Computed values

With r²SCAN+rVV10, we obtain for PrBi₃Se₆ (#11) a shear modulus of 17 GPa and a Young's modulus E of 44 GPa.